DFT results

* negatively charged NV center in diamond at a strain of (0%, 0%, +1%) and a ¹³C abundance of 0.8%: VASP (PBE) and PyCCE contact coupling a of ¹³C at C1 95.6 MHz, nuclear memories per centre 0.237, Ramsey time T2* 2.98 µs, Hahn-echo time T2 1.23 ms
* Na2Al2O7B2 in P-31c, No. 163: r2SCAN formation energy -2.77 eV per atom
* CaP2SO9 in P2_1, No. 4: PBEsol, at the excited state's structure depth of Ce³⁺'s 5d level below the conduction band 0.71 eV
* PtY2 in Pnma, No. 62: r2SCAN volume 25.2 Å³ per atom